* ZnSiN2 [R3m, no. 160], -1.5% biaxial strain in the (10-10) plane: mTASK calculated direct band gap 1.865 eV
* Ba4PI4Br [C2/m, no. 12], -1.6% biaxial strain in the (100) plane: HSE06 calculated direct band gap 2.325 eV